Simulation summary

Within HSE06, AgMnTiS4 [Imma, No. 74] is found to have a N(E) within ~0.4 eV of EF of 0.227 states/eV per atom and a largest single-site spin moment (m_max) of 3.831 μB.

Within HSE06, gold on the tin site in Ni3Sn [P6_3/mmc, No. 194] (1 in 6) is found to have a N(E) within ~0.4 eV of EF of 0.570 states/eV per atom.

Within HSE06, a neutral vacancy on the indium sublattice (site 1 of 2) in Mg7In4Sn [P-3m1, No. 164] (48-atom cell) is found to have a N(E) within ~0.4 eV of EF of 0.320 states/eV per atom.

Within r2SCAN, a neutral silicon-on-gallium antisite defect in BaCaGa2Si2 [P6_3/mmc, No. 194] (36-atom cell) is found to have a N(E) within ~0.4 eV of EF of 0.345 states/eV per atom.

Within LDA, a neutral vacancy on the gold sublattice (next to 5 Sb and 1 Sn) in Au3SnSb2 [I4/mmm, No. 139] (30-atom cell) is found to have a N(E) within ~0.4 eV of EF of 0.413 states/eV per atom.

Within vdW-DF3-opt2, Sc3Ru2In3 [P31m, No. 157] is found to have a N(E) within ~0.4 eV of EF of 0.730 states/eV per atom.

Within MS-PBEl, Nb6CuAs2 [P-62m, No. 189] is found to have a N(E) within ~0.4 eV of EF of 0.797 states/eV per atom.

Within optB88-vdW, a neutral vacancy on the phosphorus sublattice (site 3 of 3) in AsP3 [R3m, No. 160] (64-atom cell) is found to have a N(E) within ~0.4 eV of EF of 0.157 states/eV per atom.

Within r2SCAN, Hg substituting for Cu (site 2 of 2) in Cu3SbSe4 [I-42m] (1 in 12) is found to have a N(E) within ~0.4 eV of EF of 0.344 states/eV per atom.

Zinc on the gold site in LaAuCuGa2 [Cmme, No. 67] (1 in 6) was studied in r2SCAN, where its N(E) within ~0.4 eV of EF equals 0.492 states/eV per atom.

A neutral vacancy on the vanadium sublattice in Zr2V3W [R-3m, No. 166] (24-atom cell) was studied in r2SCAN-L, where its N(E) within ~0.4 eV of EF equals 1.400 states/eV per atom.

A neutral platinum-on-hafnium antisite defect in Mg2HfPt3 [P-3m1, No. 164] (36-atom cell) was studied in PBEsol, where its N(E) within ~0.4 eV of EF equals 0.449 states/eV per atom.

Within PBEsol, gold on the molybdenum site in VMoO5 [P4/n, No. 85] (1 in 4) is found to have a N(E) within ~0.4 eV of EF of 0.088 states/eV per atom, a degree of spin polarisation around EF of -5.01 %, a total spin magnetic moment of the cell of 0.992 μB and a largest single-site spin moment (m_max) of 0.357 μB.

Within r2SCAN, Mg4NiPtS8 [C2/m, No. 12] is found to have a N(E) within ~0.4 eV of EF of 0.327 states/eV per atom and a ΔE_mix vs. Imma Mg2NiS4 and Imma Mg2PtS4 of -0.294 meV/atom.

Within r2SCAN+SOC, Zr2Mo3Ge4 [P2_1/c, No. 14] is found to have a N(E) within ~0.4 eV of EF of 0.612 states/eV per atom.

Lead on the silicon site in β1-Ni3Si (1 in 8) was studied in r2SCAN+SOC, where its N(E) within ~0.4 eV of EF equals 0.628 states/eV per atom.

Ca4FeMnNiC5 [Cm, No. 8] was studied in MGGAC, where its N(E) within ~0.4 eV of EF equals 0.371 states/eV per atom, its degree of spin polarisation around EF equals -38.11 % and its largest single-site spin moment (m_max) equals 3.120 μB.

Within r2SCAN, Ru2GeSn [P4/mmm, No. 123] is found to have a N(E) within ~0.4 eV of EF of 0.280 states/eV per atom.

Within vdW-DF2, chlorine on the selenium site in NbSn4S8Se2 [P-3m1, No. 164] (1 in 6) is found to have a N(E) within ~0.4 eV of EF of 0.262 states/eV per atom.

Zr6MnZn5 [Immm, No. 71] was studied in HSE06, where its N(E) within ~0.4 eV of EF equals 0.407 states/eV per atom.

Within r2SCAN+rVV10+SOC, mercury on the aluminum site in La2Ni4AlP3 [P-4m2, No. 115] (1 in 4) is found to have a N(E) within ~0.4 eV of EF of 0.546 states/eV per atom.

Within PBEsol, lead on the germanium site in V6AlGe [Pm-3, No. 200] (1 in 4) is found to have a N(E) within ~0.4 eV of EF of 1.325 states/eV per atom, a total spin magnetic moment of the cell of 0.000 μB and a largest single-site spin moment (m_max) of 0.000 μB.

FeCo3PtNi3 [R-3m] was studied in PBEsol, where its N(E) within ~0.4 eV of EF equals 1.124 states/eV per atom, its degree of spin polarisation around EF equals -54.54 % and its largest single-site spin moment (m_max) equals 2.862 μB.

Within r2SCAN+SOC, a neutral boron interstitial defect in Ba3Cu4P4 [P-3m1, No. 164] (33-atom cell) is found to have a N(E) within ~0.4 eV of EF of 0.280 states/eV per atom.